1. Sn9Si in R3m, No. 160, (0001) plane strained biaxially by +3%: r²SCAN+SOC DOS within ~0.2 eV of E_F 0.060 states/eV per atom
2. Mg4MnSe2Te3 in Imm2, No. 44, at the lattice parameters of Cd4MnSe2Te3: r2SCAN meta-GGA calculated E_g 1.90 eV
3. MoPAs in Cmc2_1, No. 36: HSE06 hybrid DFT K_0 181 GPa
4. Cd2Zn3Te5 in I-4m2, No. 119: SOGGA (remark: doubtful) low-frequency dielectric constant 11.9
5. Hg4SSe3 in Cm, No. 8: PET-OMat-S+D3(BJ) (machine-learned potential) formation enthalpy -0.16 eV atom⁻¹
6. BaMgCd in P-6m2, on the lattice of BaMgAg: HSE06 hybrid DFT calculated E_g 0.00 eV
7. LiLaSn2O6 in R3, No. 146: DFT (PBEsol) low-frequency dielectric constant 31.3
8. PbGe2Si5 in P3m1, No. 156: r2SCAN meta-GGA lowest q = 0 optical phonon frequency ν_opt (minus sign if imaginary) 37.99 cm^-1